{"compound": "Al(CH3CH(CH2)CH3)2(CH2CHCH2) adsorbed on Al-terminated Ni2Al3(10-11)", "method": "rev-vdW-DF2", "remark": "some starts fell apart, so it may be short-lived", "shortest bond between an Al atom of the adsorbate and an Al atom of the surface [Å]": 2.74, "closest C(ads)–Al(surf) contact [Å]": 2.04, "d_max(Al-C) within the adsorbate [Å]": 2.31, "max. C-C bond length (adsorbate) [Å]": 1.55}
{"compound": "Al(CH3)2 adsorbed on Al-terminated γ-TiAl(110) precovered with 3.7 CH3CH(CH3)O per nm²", "system": "slab cell with a surface area of 1.37 nm²", "method": "rev-vdW-DF2", "remark": "the layer rearranges into a higher form than its reference, and a lower one may exist; the search may have missed a lower arrangement of the layer", "shortest bond between an Al atom of the adsorbate and an Al atom of the surface [Å]": 2.89, "closest Al(ads)–Ti(surf) contact [Å]": 3.08, "d_max(Al-C) within the adsorbate [Å]": 2.02, "d_max(C-H) within the adsorbate [Å]": 1.11}
{"compound": "AlI3 adsorbed on Al-terminated Al3Ti(110) precovered with 17.1 Al per nm²", "system": "1.4 nm² cell", "method": "rev-vdW-DF2", "remark": "the surface itself rearranges", "shortest bond between an Al atom of the adsorbate and an Al atom of the surface [Å]": 2.54, "closest I(ads)–Al(surf) contact [Å]": 2.86, "d_max(Al-I) within the adsorbate [Å]": 2.69}